DFT results

Formula, Symmetry, System, Theory, Result, lab value
Co2PdNi3, P3m1, "Zn substituting for Ni (site 1 of 3), under -3% of biaxial strain in the (0001) plane, 16.7% Zn", DFT (PBEsol), N(E) within ~0.4 eV of EF 1.125 states/eV per atom; DOS spin polarization near EF -59.36 %; net spin magnetization integrated over the cell 9.734 μB; maximum atom-resolved spin moment 1.723 μB, -
orthorhombic KLaSiCO6, "Pmn21, No. 31", -, DFT (PBEsol), directionally averaged hole effective mass (harmonic mean) 1.843 m0, -
Si, Ia-3, -, hybrid DFT (HSE06), theoretical energy separation between the highest filled and lowest empty states 0.000 eV, -
rhombohedral Sb2Se2Te, "R3m, No. 160", "freestanding sheet, thickness of 3 layers", hybrid DFT (HSE06), theoretical direct band gap 0.240 eV, -
loellingite iron diarsenide, -, -, hybrid DFT (HSE06), theoretical widest gap in the density of states around EF 1.259 eV; theoretical energy separation between the highest filled and lowest empty states 1.259 eV, "band gap 0.2 eV (marcasite/loellingite type, 300 to 550 K, thermal gap, from slope Eg/2kT, resistivity vs temperature)"
TiAlC2, R-3m, "neutral Ti vacancy, 28-atom cell", DFT (PBE), mean radial displacement of the defect's first coordination shell (positive outward) 0.055 Å; maximum host-atom displacement 0.109 Å, -
monoclinic Al4P3As, "Cm, No. 8", "neutral vacancy on the P sublattice (site 3 of 3), supercell size: 32 atoms, reference: pure elements", PET-OMat-S+D3(BJ) (machine-learned potential), defect formation energy 3.84 eV, -
monoclinic YSc5N6, "C2/m, No. 12", -, DFT (r2SCAN), mean bond length at the Sc site for 6-fold coordination 2.278 Å, -
RuNiAl4, R-3m, "(11-20) surface, 4.0 Å film", DFT (PBEsol), γ_surf 1.61 J m⁻², -
orthorhombic CaAg, "Cmcm, No. 63", "(100) slab, 4.1 Å thick film", DFT (PBE), mean distance to the closest neighbouring atom 2.965 Å; slab thickness between the outermost nuclei 2.182 Å; separation of the closest pair of atoms 2.864 Å, -
orthorhombic SnGeSi14, "Amm2, No. 38", -, GFN1-xTB (tight binding), volume 22.6 Å³/atom, -
β-gallium(II) sulfide, "P63/mmc, No. 194", -, PBE+D3(BJ), electron effective mass m* 0.58 m0, -